Calculated properties

Task: estimate the EAM (force field) result for ZrTa5Mo6 in Immm.
Answer: volume 17.0 Å^3/atom

Q: What does HSE03 give for Ti3CuZn2(1 1 0) in P4/mmm, No. 123 (3.9 Å film) (remark: doubtful: it includes the strain energy of another functional's geometry)?
A: The specific surface energy is 1.81 J/m².

Q: What does optPBE-vdW give for YNi4Zn8 in C2/m?
A: The density of states within about 0.4 eV of the Fermi energy is 0.520 states/eV per atom.

Task: estimate the HSE result for Sc substituting for Ca in Ca2LaIn9 in P4/mmm (1 in 4).
Answer: ΔE_sub -0.06 eV

Q: What does HSE give for the (110) surface of VHfTaC3 in I4mm (8.8 Å film)?
A: The calculated electronic band gap is 0.00 eV.

Task: estimate the GGA-PBEsol result for Be substituting for Pd (site 2 of 2) in D022 TaPd3 in I4/mmm (1 in 27).
Answer: ΔE_sub 0.95 eV

Q: What does r2SCAN+SOC give for the Bi_Ga defect in rock salt GaTe in Fm-3m, No. 225 (1 in 27) (remark: doubtful: it includes the strain energy of another functional's geometry)?
A: The ΔE_sub is 0.56 eV.

Task: estimate the MVS result for TaRh(1 0 1) in P4/mmm, No. 123 (4.6 Å film).
Answer: work function 4.60 eV

Q: What does SevenNet-l3i5 (machine-learned potential) give for a neutral H interstitial in Ti5AuIn4 in P4/mmm (40-atom cell, from the pure elements)?
A: The defect formation energy is -0.49 eV.

Task: estimate the MACE-MPA-0 (machine-learned potential) result for the (100) surface of NbCoAl in Pnma (9.0 Å film).
Answer: specific surface energy 2.23 J/m²

Task: estimate the r²SCAN result for Ta2NiPtSi2 in P-4m2, No. 115 (remark: doubtful: the cell and its end members may not have kept one structure).
Answer: alloy formation enthalpy from the F-43m parent compounds TaPtSi and TaNiSi -15.27 meV/atom

Task: estimate the OFR2 result for HfW2RuO8 in Cmm2, No. 35.
Answer: density of states within about 0.4 eV of the Fermi energy 0.338 states/eV per atom